DFT results

| formula | space group | method | remark | mixing energy relative to In and Sn in the I4/mmm structure [meV per atom] |
|---|---|---|---|---|
| tetragonal InSn | P4/mmm, #123 | DFT (PBEsol) | doubtful: the cell and its end members may not have kept one structure | 6.003 |